Computed values

ZrSnS2Se2 (space group P3m1), N substituting for S (next to 3 Sn), 1 in 8
functional: LDA
remark: doubtful
total spin moment ms of the cell: 0.000 μB
largest on-site spin moment: 0.000 μB

Lu2TaNbO8 (space group P2), neutral Lu vacancy (site 1 of 2), 24-atom cell
functional: PBE
total spin moment ms of the cell: 3 μB
largest on-site spin moment: 0.445 μB

Cu2PdO4 (space group C2/c), neutral V(Pd), supercell of 28 atoms
functional: r2SCAN
remark: doubtful: the moment doesn't fit the electron count, so bands are partly filled on this k-mesh
total spin moment ms of the cell: 0.991 μB
largest on-site spin moment: 0.269 μB

BiSbSeTe2, neutral Sb vacancy (next to 2 Se and 4 Te) in a sheet, 20-atom cell
functional: LDA
remark: doubtful
total spin moment ms of the cell: 0.346 μB
largest on-site spin moment: 0.104 μB

BiSb3Te6, Cl substituting for Te (site 2 of 6) in a sheet, 1 in 12
functional: HSEsol
remark: doubtful
total spin moment ms of the cell: 0.000 μB
largest on-site spin moment: 0.000 μB

GeSiO4 (space group C2221), Ag substituting for Si, 1 in 4
functional: PBEsol
total spin moment ms of the cell: 1 μB
largest on-site spin moment: 0.181 μB

rutile MnF2 (space group P42/mnm), neutral Li interstitial, 24-atom cell
functional: MS2
remark: doubtful
total spin moment ms of the cell: 0.001 μB
largest on-site spin moment: 4.588 μB

RuZrO4 (space group Cmmm), Nb(Ru), on 1 of 4 sublattice sites
functional: PBE
total spin moment ms of the cell: 0.907 μB
largest on-site spin moment: 1.006 μB

ordered Sn0.5Si0.5O2 (space group I4_1/amd), neutral V(Si), supercell of 36 atoms
functional: PBE
total spin moment ms of the cell: 4 μB
largest on-site spin moment: 0.696 μB

B1 LiCl, neutral V(Cl), supercell of 32 atoms
functional: PBE+D3
total spin moment ms of the cell: 1 μB
largest on-site spin moment: 0.231 μB

BiLaO3 (space group R3c), Pb(Bi), on 1 of 6 sublattice sites
functional: PBEsol
total spin moment ms of the cell: 1 μB
largest on-site spin moment: 0.208 μB

Ge2SiN4 (space group I-42d), B(Si), on 1 of 4 sublattice sites
functional: r2SCAN
total spin moment ms of the cell: 0.999 μB
largest on-site spin moment: 0.097 μB